DFT results

* CuAs (space group P63/mmc), (0001) surface: r²SCAN surface energy 0.7 J/m2
* purple plague (AuAl₂) (space group #225), (100)-oriented surface: r²SCAN surface energy 1.6 J/m2
* Rh₄GaGeAs₂ (space group #6), (101)-oriented surface: r2SCAN+rVV10 surface energy 1.8 J/m2
* W₂SiS₆ (space group #3), (102)-oriented surface: r2SCAN+rVV10 surface energy 0.7 J/m2
* La₃Lu₃MoSb₂ (space group #189), (21-30)-oriented surface: r²SCAN surface energy 0.9 J/m2
* Zr₅Pt₂In₄ (space group #55), (010)-oriented surface: r²SCAN surface energy 1.5 J/m2
* PdBi (space group #194), (10-10)-oriented surface: r2SCAN+rVV10 surface energy 0.9 J/m2
* Ta₄RhPt₇ (space group #5), (010)-oriented surface: r²SCAN surface energy 2.4 J/m2
* Sr₂NiO₄ (space group #62), (210)-oriented surface: r²SCAN surface energy 0.7 J/m2
* Ti₈Os₄Ir₈Ge₃Si₅ (space group #160), (0001)-oriented surface: r²SCAN (remark: may be polar) surface energy 2.2 J/m2
* Ta₅CN₄ (space group #38), (011)-oriented surface: r²SCAN surface energy 3.0 J/m2
* Ta₆NiRh (space group #200), (201)-oriented surface, treated as non-magnetic: r²SCAN surface energy 2.9 J/m2
* MgB (space group #166), (10-10)-oriented surface, differently terminated: r²SCAN surface energy 1.7 J/m2
* AgBi5Nb4O18 (space group Pmc21), (111) surface: r²SCAN surface energy 0.9 J/m2
* W₂₆C₂₇ (space group #187), (10-11)-oriented surface: r²SCAN surface energy 3.7 J/m2
* Li₇TaO₆ (space group #146), (0001)-oriented surface: r²SCAN surface energy 0.6 J/m2